Computed values

Within HSE06, Bi substituting for P in Ag3PSe4 (space group Pmn21) (1 in 4) is found to have a computed widest gap near the Fermi level of 0.908 eV and a computed gap between filled and empty levels of 0.675 eV. The (010) facet of Pt<sub>3</sub>SSe<sub>3</sub>Te<sub>2</sub> (space group Cm) (thickness t = 3.9 Å) was studied in r2SCAN (remark: doubtful: it includes the strain energy of another functional's geometry), where its surface energy equals 0.4 J/m².